Relaxed structures from a DFT study of CH3C(C)NCCH2 adsorbed on Al/Cu-terminated η2-CuAl(001) (axes b < c < a)

They can include metastable forms and reference structures, such as a clean host or a free molecule. Learned potentials proposed many of the starting structures, and made any amorphous part.

A slab (Al60C5Cu55H5N), relaxed in rev-vdW-DF2 with the first 80 atoms held:
126
Lattice="11.861 0 0 -5.7262 10.3872 0 0 0 27.5" pbc="T T F"
Al 3.222 1.439 6
Cu 5.719 1.651 6.026
Al -0.295 3.516 6
Cu 2.202 3.728 6.026
Al 8.048 5.594 6
Cu -1.315 5.806 6.026
Al 4.531 7.671 6
Cu 7.028 7.883 6.026
Al 1.013 9.749 6
Cu 3.511 9.961 6.026
Al 8.217 1.863 6.053
Al 4.699 3.94 6.053
Al 1.182 6.018 6.053
Al -2.335 8.095 6.053
Al 6.008 10.173 6.053
Cu 1.074 1.818 7.314
Cu 9.417 3.895 7.314
Cu 5.9 5.973 7.314
Cu 2.382 8.05 7.314
Cu -1.135 10.128 7.314
Cu 10.333 1.429 7.399
Cu 6.815 3.507 7.399
Cu 3.298 5.584 7.399
Cu -0.219 7.662 7.399
Cu -3.737 9.739 7.399
Al 5.745 1.694 8.638
Al 2.228 3.772 8.638
Al -1.29 5.849 8.638
Al 7.054 7.926 8.638
Al 3.536 10.004 8.638
Al 2.954 0.985 8.86
Al -0.563 3.063 8.86
Al 7.78 5.14 8.86
Al 4.263 7.217 8.86
Al 0.745 9.295 8.86
Al 0.163 0.276 9.083
Al 8.507 2.353 9.083
Al 4.989 4.431 9.083
Al 1.472 6.508 9.083
Al -2.046 8.586 9.083
Cu 7.436 0.541 10.321
Cu 3.919 2.618 10.321
Cu 0.401 4.696 10.321
Cu -3.116 6.773 10.321
Cu 5.227 8.851 10.321
Cu 4.834 0.152 10.406
Cu 1.317 2.229 10.406
Cu -2.201 4.307 10.406
Cu 6.143 6.384 10.406
Cu 2.625 8.462 10.406
Al 9.552 0.107 11.668
Cu 0.189 0.319 11.694
Al 2.686 0.531 11.72
Al 6.035 2.185 11.668
Cu 8.532 2.397 11.694
Al -0.832 2.608 11.72
Al 2.517 4.262 11.668
Cu 5.015 4.474 11.694
Al 7.512 4.686 11.72
Al -1 6.34 11.668
Cu 1.497 6.551 11.694
Al 3.995 6.763 11.72
Al -4.518 8.417 11.668
Cu -2.02 8.629 11.694
Al 0.477 8.841 11.72
Cu 7.404 0.486 12.982
Cu 3.886 2.564 12.982
Cu 0.369 4.641 12.982
Cu -3.148 6.718 12.982
Cu 5.195 8.796 12.982
Cu 4.802 0.097 13.067
Cu 1.284 2.175 13.067
Cu -2.233 4.252 13.067
Cu 6.111 6.33 13.067
Cu 2.593 8.407 13.067
Al 0.214 0.362 14.305
Al 8.557 2.44 14.305
Al 5.04 4.517 14.305
Al 1.523 6.595 14.305
Al -1.995 8.672 14.305
Al 2.221 3.825 14.537
Al -1.269 5.933 14.518
Al 7.093 7.978 14.522
Al 3.57 10.081 14.527
Al 5.823 1.709 14.555
Al 2.936 0.998 14.712
Al 7.801 5.179 14.746
Al 4.297 7.279 14.743
Al 0.8 9.315 14.749
Al -0.547 3.12 14.786
Cu 4.136 2.963 15.903
Cu 6.697 3.381 16.048
Cu 3.264 5.456 15.989
Cu -3.852 9.57 16.044
Cu 10.275 1.277 16.069
Cu 0.624 5.143 16.121
Cu -0.33 7.537 16.078
Cu 7.672 0.994 16.231
Cu -2.88 7.186 16.198
Cu 5.446 9.203 16.172
Al 8.951 3.025 17.135
Al 1.864 7.194 17.117
Al -1.647 9.362 17.114
Cu 2.95 1.143 17.179
Cu -0.33 3.163 17.328
Cu 7.848 5.218 17.261
Al -1.517 5.41 17.308
Cu 4.317 7.284 17.279
Al 6.756 7.394 17.269
Cu 0.8 9.476 17.256
Al 3.283 9.591 17.305
Al 0.398 0.657 17.386
Al 2.173 3.752 17.392
Al 5.484 1.45 17.528
Al 5.256 4.892 17.562
C 1.381 2.058 18.297
N 3.193 3.419 18.99
C 4.532 3.548 18.985
C 2.425 2.218 19.236
C 5.422 2.502 19.397
H 6.468 2.81 19.527
H 5.097 1.778 20.154
H 3.361 0.652 20.436
C 2.589 1.432 20.512
H 1.639 0.94 20.761
H 2.873 2.103 21.337

A slab (Al60C5Cu55H5N), relaxed in rev-vdW-DF2 with the first 80 atoms held:
126
Lattice="11.861 0 0 -5.7262 10.3872 0 0 0 27.5" pbc="T T F"
Al 3.222 1.439 6
Cu 5.719 1.651 6.026
Al -0.295 3.516 6
Cu 2.202 3.728 6.026
Al 8.048 5.594 6
Cu -1.315 5.806 6.026
Al 4.531 7.671 6
Cu 7.028 7.883 6.026
Al 1.013 9.749 6
Cu 3.511 9.961 6.026
Al 8.217 1.863 6.053
Al 4.699 3.94 6.053
Al 1.182 6.018 6.053
Al -2.335 8.095 6.053
Al 6.008 10.173 6.053
Cu 1.074 1.818 7.314
Cu 9.417 3.895 7.314
Cu 5.9 5.973 7.314
Cu 2.382 8.05 7.314
Cu -1.135 10.128 7.314
Cu 10.333 1.429 7.399
Cu 6.815 3.507 7.399
Cu 3.298 5.584 7.399
Cu -0.219 7.662 7.399
Cu -3.737 9.739 7.399
Al 5.745 1.694 8.638
Al 2.228 3.772 8.638
Al -1.29 5.849 8.638
Al 7.054 7.926 8.638
Al 3.536 10.004 8.638
Al 2.954 0.985 8.86
Al -0.563 3.063 8.86
Al 7.78 5.14 8.86
Al 4.263 7.217 8.86
Al 0.745 9.295 8.86
Al 0.163 0.276 9.083
Al 8.507 2.353 9.083
Al 4.989 4.431 9.083
Al 1.472 6.508 9.083
Al -2.046 8.586 9.083
Cu 7.436 0.541 10.321
Cu 3.919 2.618 10.321
Cu 0.401 4.696 10.321
Cu -3.116 6.773 10.321
Cu 5.227 8.851 10.321
Cu 4.834 0.152 10.406
Cu 1.317 2.229 10.406
Cu -2.201 4.307 10.406
Cu 6.143 6.384 10.406
Cu 2.625 8.462 10.406
Al 9.552 0.107 11.668
Cu 0.189 0.319 11.694
Al 2.686 0.531 11.72
Al 6.035 2.185 11.668
Cu 8.532 2.397 11.694
Al -0.832 2.608 11.72
Al 2.517 4.262 11.668
Cu 5.015 4.474 11.694
Al 7.512 4.686 11.72
Al -1 6.34 11.668
Cu 1.497 6.551 11.694
Al 3.995 6.763 11.72
Al -4.518 8.417 11.668
Cu -2.02 8.629 11.694
Al 0.477 8.841 11.72
Cu 7.404 0.486 12.982
Cu 3.886 2.564 12.982
Cu 0.369 4.641 12.982
Cu -3.148 6.718 12.982
Cu 5.195 8.796 12.982
Cu 4.802 0.097 13.067
Cu 1.284 2.175 13.067
Cu -2.233 4.252 13.067
Cu 6.111 6.33 13.067
Cu 2.593 8.407 13.067
Al 0.214 0.362 14.305
Al 8.557 2.44 14.305
Al 5.04 4.517 14.305
Al 1.523 6.595 14.305
Al -1.995 8.672 14.305
Al 2.244 3.859 14.525
Al 7.075 8.004 14.508
Al 3.598 10.076 14.518
Al 5.766 1.73 14.554
Al -1.247 5.85 14.584
Al -0.513 3.083 14.746
Al 7.769 5.183 14.705
Al 4.284 7.261 14.746
Al 2.981 1.037 14.789
Al 0.786 9.334 14.751
Cu -2.884 7.124 16.021
Cu -0.343 7.538 16.009
Cu -3.808 9.578 16.048
Cu 7.706 0.989 16.127
Cu 10.259 1.292 16.09
Cu 4.139 3.039 16.115
Cu 6.743 3.384 16.064
Cu 3.199 5.454 16.074
Cu 0.639 5.159 16.233
Cu 5.473 9.29 16.181
Al 0.632 0.968 17.133
Al 8.982 3.135 17.111
Al 5.391 5.148 17.124
Al 1.829 7.248 17.128
Cu 7.865 5.307 17.192
Cu 4.32 7.386 17.248
Cu 0.733 9.487 17.229
Cu 3.14 1.022 17.342
Cu -0.436 3.22 17.256
Al 2.03 3.362 17.331
Al 6.842 7.549 17.284
Al 3.253 9.632 17.309
Al 5.651 1.587 17.369
Al -1.44 5.602 17.645
Al -1.94 8.876 17.563
C 4.894 0.045 18.291
C -1.513 7.898 19.279
C -1.646 6.472 19.52
H -2.697 6.16 19.648
C -0.436 9.932 19.564
N -0.682 8.639 19.997
H 6.564 1.215 20.112
H -1.017 6.078 20.334
C 6 0.394 20.581
H 0.942 10.17 21.201
H 5.25 0.848 21.254

A slab (Al60C5Cu55H5N), relaxed in rev-vdW-DF2 with the first 80 atoms held:
126
Lattice="11.861 0 0 -5.7262 10.3872 0 0 0 27.5" pbc="T T F"
Al 3.222 1.439 6
Cu 5.719 1.651 6.026
Al -0.295 3.516 6
Cu 2.202 3.728 6.026
Al 8.048 5.594 6
Cu -1.315 5.806 6.026
Al 4.531 7.671 6
Cu 7.028 7.883 6.026
Al 1.013 9.749 6
Cu 3.511 9.961 6.026
Al 8.217 1.863 6.053
Al 4.699 3.94 6.053
Al 1.182 6.018 6.053
Al -2.335 8.095 6.053
Al 6.008 10.173 6.053
Cu 1.074 1.818 7.314
Cu 9.417 3.895 7.314
Cu 5.9 5.973 7.314
Cu 2.382 8.05 7.314
Cu -1.135 10.128 7.314
Cu 10.333 1.429 7.399
Cu 6.815 3.507 7.399
Cu 3.298 5.584 7.399
Cu -0.219 7.662 7.399
Cu -3.737 9.739 7.399
Al 5.745 1.694 8.638
Al 2.228 3.772 8.638
Al -1.29 5.849 8.638
Al 7.054 7.926 8.638
Al 3.536 10.004 8.638
Al 2.954 0.985 8.86
Al -0.563 3.063 8.86
Al 7.78 5.14 8.86
Al 4.263 7.217 8.86
Al 0.745 9.295 8.86
Al 0.163 0.276 9.083
Al 8.507 2.353 9.083
Al 4.989 4.431 9.083
Al 1.472 6.508 9.083
Al -2.046 8.586 9.083
Cu 7.436 0.541 10.321
Cu 3.919 2.618 10.321
Cu 0.401 4.696 10.321
Cu -3.116 6.773 10.321
Cu 5.227 8.851 10.321
Cu 4.834 0.152 10.406
Cu 1.317 2.229 10.406
Cu -2.201 4.307 10.406
Cu 6.143 6.384 10.406
Cu 2.625 8.462 10.406
Al 9.552 0.107 11.668
Cu 0.189 0.319 11.694
Al 2.686 0.531 11.72
Al 6.035 2.185 11.668
Cu 8.532 2.397 11.694
Al -0.832 2.608 11.72
Al 2.517 4.262 11.668
Cu 5.015 4.474 11.694
Al 7.512 4.686 11.72
Al -1 6.34 11.668
Cu 1.497 6.551 11.694
Al 3.995 6.763 11.72
Al -4.518 8.417 11.668
Cu -2.02 8.629 11.694
Al 0.477 8.841 11.72
Cu 7.404 0.486 12.982
Cu 3.886 2.564 12.982
Cu 0.369 4.641 12.982
Cu -3.148 6.718 12.982
Cu 5.195 8.796 12.982
Cu 4.802 0.097 13.067
Cu 1.284 2.175 13.067
Cu -2.233 4.252 13.067
Cu 6.111 6.33 13.067
Cu 2.593 8.407 13.067
Al 0.214 0.362 14.305
Al 8.557 2.44 14.305
Al 5.04 4.517 14.305
Al 1.523 6.595 14.305
Al -1.995 8.672 14.305
Al 5.803 1.738 14.502
Al -1.224 5.916 14.53
Al 3.576 10.104 14.52
Al 2.188 3.794 14.59
Al 7.069 7.952 14.595
Al 2.993 0.989 14.724
Al 4.278 7.285 14.73
Al -0.575 3.126 14.756
Al 7.829 5.189 14.788
Al 0.78 9.332 14.751
Cu 3.233 5.442 15.942
Cu 4.106 2.972 15.99
Cu 6.744 3.34 16.014
Cu 10.262 1.31 16.103
Cu -0.29 7.517 16.087
Cu 5.504 9.32 16.147
Cu -3.817 9.623 16.113
Cu 7.715 0.968 16.187
Cu 0.695 5.136 16.231
Cu -2.88 7.196 16.164
Al 0.639 1.114 17.127
Al 8.906 3.116 17.133
Al 1.958 7.181 17.134
Al -1.603 9.31 17.123
Cu 3.067 1.176 17.243
Cu 4.459 7.314 17.188
Al 5.527 1.34 17.285
Cu -0.458 3.276 17.279
Al 5.213 4.744 17.296
Cu 7.683 5.331 17.334
Al -1.561 5.492 17.332
Cu 0.871 9.431 17.254
Al 3.352 9.583 17.306
Al 6.983 7.832 17.514
Al 2.179 3.593 17.694
C 6.034 6.356 18.323
N 4.461 4.75 19.04
C 5.071 5.944 19.321
C 3.163 4.298 19.363
H 5.085 7.793 20.414
C 4.7 6.771 20.515
C 2.629 4.303 20.603
H 3.608 6.791 20.651
H 1.607 3.952 20.762
H 5.131 6.32 21.424
H 3.185 4.604 21.495
